HSE06 + SOC predicts that the GaAs0.4375P0.5625/In0.5Al0.5P heterojunction on a (001) GaAs substrate has a conduction band lineup (In0.5Al0.5P measured from GaAs0.4375P0.5625) of -0.106 eV, a valence band lineup (GaAs0.4375P0.5625 measured from In0.5Al0.5P) of 0.594 eV, a calculated Eg(GaAs0.4375P0.5625) of 1.71 eV and a calculated Eg(In0.5Al0.5P) of 2.20 eV.
HSE06 + SOC predicts that the ZnS0.375Te0.625/Hg0.0625Mg0.9375Se heterojunction on a (001) InP substrate has a conduction band lineup (Hg0.0625Mg0.9375Se measured from ZnS0.375Te0.625) of 0.000907 eV, a valence band lineup (ZnS0.375Te0.625 measured from Hg0.0625Mg0.9375Se) of 1.28 eV, a calculated Eg(ZnS0.375Te0.625) of 1.85 eV and a calculated Eg(Hg0.0625Mg0.9375Se) of 3.13 eV.
HSE06 + SOC gives the Al0.8125Ga0.1875As0.8125Sb0.1875/In0.3125Al0.1875Ga0.5As heterojunction on a (001) GaP0.5Sb0.5 substrate a conduction band lineup (In0.3125Al0.1875Ga0.5As measured from Al0.8125Ga0.1875As0.8125Sb0.1875) of -0.411 eV, a valence band lineup (Al0.8125Ga0.1875As0.8125Sb0.1875 measured from In0.3125Al0.1875Ga0.5As) of -0.136 eV, a calculated Eg(Al0.8125Ga0.1875As0.8125Sb0.1875) of 1.69 eV and a calculated Eg(In0.3125Al0.1875Ga0.5As) of 1.14 eV.
HSE06 + SOC predicts that Al0.375Ga0.625As/AlAs on GaAs(001) has a conduction band lineup (AlAs measured from Al0.375Ga0.625As) of -0.210 eV, a valence band lineup (Al0.375Ga0.625As measured from AlAs) of 0.369 eV, a calculated Eg(Al0.375Ga0.625As) of 1.81 eV and a calculated Eg(AlAs) of 1.97 eV.